r²SCAN+rVV10 run on In6HfS8 in Fm-3m, #225 finished: E_f = -0.79 eV per atom
PBEsol run on Ti2Ta2WN6 in C2/m finished: E_f = -1.34 eV per atom
r2SCAN run on BiBr3 in R-3c, #167 finished: E_f = -0.80 eV per atom [expt.: BiBr3 (P21/c): formation enthalpy = -276 kJ/mol (298 K)]
r²SCAN+rVV10 run on Cd4SiAs4 in P21, no spin finished: E_f = -0.13 eV per atom